Within r2SCAN on r2SCAN+rVV10 geometries, an O atom (in C2F3O2; bonded to C; accepting 2 H bonds from O) of reacted CF3COOH (split into C2F3O2 (on Zr) and H (on O)) on hydroxylated monoclinic ZrO₂ (1̄11) facet with 4.5 μ-OH groups per nm² (surface coverage 0.75 nm⁻²) (remark: other products may be lower) is found to have a Bader charge of O (ground state) of -1.20 e, a Bader charge of O (with the core hole, counting its charge) of -0.69 e and an adsorbate's gain of Bader electrons with the core hole (which overstates the charge transfer) of 0.19. A surface O atom (bonded to Si, and to Al of the adsorbate; 1.8 Å below the adsorbate-free surface's top heavy atom) beside reacted AlMe2(OiPr) (inserted into a surface Si-O bond) on dried a-SiO₂ with strained, exposed Si atoms and 1.4 free OH groups per nm² (surface coverage 0.69 nm⁻²) was studied in r2SCAN on r2SCAN+rVV10 geometries (remark: one small patch, and a learned potential made the glass; the surface is metastable, as it has a lower form; other products may be lower), where its Bader charge of O (ground state) equals -1.63 e and its Bader charge of O (with the core hole, counting its charge) equals -0.90 e. The (V_O–Sn_Zn) defect complex in wurtzite zinc oxide (P6₃mc) (net charge +2 e) was studied in r2SCAN, where its Bader charge of O (mean over 3 atoms 2.5 Å from the defect's centre) equals -1.28 e, its Bader charge of Zn (mean over 2 atoms 2.6 Å from the defect's centre) equals 1.17 e, its Bader charge of Zn (one atom 2.7 Å from the defect's centre) equals 1.19 e, its Bader charge of O (one atom 3.0 Å from the defect's centre) equals -1.27 e, its Bader charge of Zn (one atom 3.2 Å from the defect's centre) equals 1.27 e and its Bader charge of O (mean over 3 atoms 3.3 Å from the defect's centre) equals -1.26 e. A surface O atom (bonded to 3 Al; 1.3 Å below the surface's top heavy atom; one of 8 alike) of bare amorphous Al2O3 was studied in r2SCAN on r2SCAN+rVV10 geometries (remark: one small patch, and a learned potential made the glass), where its Bader charge of O (ground state) equals -1.67 e, its Bader charge of O (with the core hole, counting its charge) equals -0.94 e and its range of the initial-state O 1s shifts over the like atoms (highest less lowest) equals 0.83 eV. Within r2SCAN, a Pd_Hf center in monoclinic hafnium oxide (P2₁/c) (charge 0, atom: O with 1 Pd at 1.96 Å and 2 Hf at 2.07 to 2.10 Å, 2.0 Å from the defect) is found to have a Bader charge of O (ground state) of -1.06 e and a change in the Bader charge of O (from the perfect crystal) of 0.23 e. Within r2SCAN on r2SCAN+rVV10 geometries, an O atom (in C4O4W; bonded to C, and to 2 Mo of the surface) of the adsorbed product of the step W(CO)5* → W(CO)4* + CO* (earlier: W(CO)6 dissociates at its bond to CO) on bare Mo(110) (coverage 0.89 per nm²) (remark: the product may have lower forms) is found to have a Bader charge of O (ground state) of -1.13 e, a Bader charge of O (with the core hole, counting its charge) of -0.75 e and an adsorbate's gain of Bader electrons with the core hole (which overstates the charge transfer) of 0.83. A surface O atom (bonded to H and Ga, and to Ti of the adsorbate; 0.9 Å below the adsorbate-free surface's top heavy atom) beside intact adsorbed Ti(NMe2)4 on amorphous InGaZnO4 with 6.9 OH per nm² (coverage 0.86 per nm²) was studied in r2SCAN on r2SCAN+rVV10 geometries (remark: one small patch, and a learned potential made the glass; the surface is metastable, as it has a lower form), where its Bader charge of O (ground state) equals -1.32 e and its Bader charge of O (with the core hole, counting its charge) equals -0.83 e. A surface O atom (bonded to Si, and to Hf of the adsorbate; 0.2 Å above the adsorbate-free surface's top heavy atom) beside reacted Hf(NEtMe)4 (turned into C12H33HfN4 (with H from the slab, on O)) on Si(100)-(2×1):H,OH with one of each on every dimer and all OH along the same edge of the row (surface coverage 0.42 nm⁻²) was studied in r2SCAN on r2SCAN+rVV10 geometries (remark: other products may be lower), where its Bader charge of O (ground state) equals -1.51 e and its Bader charge of O (with the core hole, counting its charge) equals -0.90 e. Sn on In's site in bixbyite In2O3 (Ia-3) (charge +1, on the In site with 6 O at 2.18 Å, atom: O with 1 Sn at 2.09 Å and 3 In at 2.17 to 2.27 Å, 2.1 Å from the defect) was studied in r2SCAN, where its Bader charge of O (ground state) equals -1.29 e and its change in the Bader charge of O (from the perfect crystal) equals 0.00 e. The (N_O–N_O) defect complex in hafnium silicate (I4₁/amd) (net charge 0 e) was studied in r2SCAN, where its Bader charge of O (one atom 2.9 Å from the defect's centre) equals -1.48 e, its Bader charge of O (one atom 3.2 Å from the defect's centre) equals -1.48 e, its Bader charge of O (mean over 2 atoms 3.3 Å from the defect's centre) equals -1.48 e, its Bader charge of O (one atom 3.4 Å from the defect's centre) equals -1.50 e, its Bader charge of O (one atom 3.5 Å from the defect's centre) equals -1.48 e and its Bader charge of O (one atom 5.5 Å from the defect's centre) equals -1.47 e. An O atom (bonded to C and Ti) of intact adsorbed Ti(OMe)4 on bare RuAl(110) (coverage 1.00 per nm²) was studied in r2SCAN on r2SCAN+rVV10 geometries, where its Bader charge of O (ground state) equals -1.16 e, its Bader charge of O (with the core hole, counting its charge) equals -0.70 e and its adsorbate's gain of Bader electrons with the core hole (which overstates the charge transfer) equals 0.63. Within r2SCAN, the (O_C–Ge_Si) defect complex in 4H-silicon carbide (4H polytype, charge 0, on the Si site with 4 C at 1.89 to 1.90 Å and the C site with 4 Si at 1.89 Å, atom: O with 2 Si at 1.68 Å, part of the defect) is found to have a Bader charge of O (ground state) of -1.67 e. Within r2SCAN, a P_Ge center in quartz-type germanium dioxide (net charge +1 e) is found to have a Bader charge of O (mean over 4 atoms 1.5 Å from the defect's centre) of -1.45 e, a Bader charge of Ge (mean over 4 atoms 3.1 Å from the defect's centre) of 2.54 e, a Bader charge of O (mean over 4 atoms 3.4 Å from the defect's centre) of -1.25 e, a Bader charge of O (mean over 2 atoms 3.6 Å from the defect's centre) of -1.26 e and a Bader charge of O (one atom 4.0 Å from the defect's centre) of -1.25 e. Oᵢ diffusion in titanium (P6₃/mmc) (highest-energy TS for 3D migration, O neighbors: 4 Ti) was studied in r2SCAN, where its Bader charge of O equals -1.39 e and its Bader volume of O equals 11.0 Å³. The (V_Sn–Ta_Sn) defect complex in rutile tin dioxide (P4₂/mnm) (charge -3, atom: O with 1 Ta at 1.83 Å and 1 Sn at 1.99 Å, 1.8 Å from the defect) was studied in r2SCAN, where its Bader charge of O (ground state) equals -1.14 e and its change in the Bader charge of O (from the perfect crystal) equals 0.15 e. Within r2SCAN on r2SCAN+rVV10 geometries, an O atom (in C5O5W; bonded to C, and to 2 W of the surface) of the adsorbed product of the step W(CO)6 → W(CO)5* + CO* on bare W(110) (coverage 0.88 per nm²) (remark: the product may have lower forms) is found to have a Bader charge of O (ground state) of -1.12 e, a Bader charge of O (with the core hole, counting its charge) of -0.75 e and an adsorbate's gain of Bader electrons with the core hole (which overstates the charge transfer) of 0.80.